1. p(2×1)-O/Mo(110) (0.5 ML, threefold hollow), surface Mo atom (bonded to 2 O and 10 Mo, and to O of the adsorbate; 1.1 Å below the adsorbate-free surface's top heavy atom; one of 2 alike) beside reacted H2O2 (split into 2 × OH (on Mo)), adsorbed at a surface density of 0.89 × 10¹⁴ per cm²: r2SCAN ΔSCF on r2SCAN+rVV10 geometries (remark: other products may be lower) Mo 3d5/2 binding energy (referenced to the Fermi level, calibrated to one measured line) 228.40 eV, XPS chemical shift of Mo 3d5/2 from the substrate component 0.51 eV, Mo 3d5/2 initial-state shift vs. the substrate line 0.64 eV, ΔBE_final(Mo 3d5/2) vs. substrate peak -0.13 eV